Computed values

rhombohedral ordered Cs₂S₀.₅Te₀.₅ [No. 166] by HSE06 hybrid DFT -> calculated lowest direct band-gap energy E_dir 2.805 eV, reciprocal of the direction-averaged inverse hole effective mass 2.336 m0
monoclinic Br2 Pb3 S2 [No. 12] by PET-OMAD-S (machine-learned potential) -> shear modulus (VRH average) 6.53 GPa, Young's modulus E in the Hill approximation 17.30 GPa, Poisson's ratio (Voigt–Reuss–Hill average) 0.324, polycrystalline longitudinal elastic wave velocity vl 1.993 km s⁻¹, polycrystalline shear wave velocity 1.018 km s⁻¹, Debye temperature derived from elastic moduli 107.2 K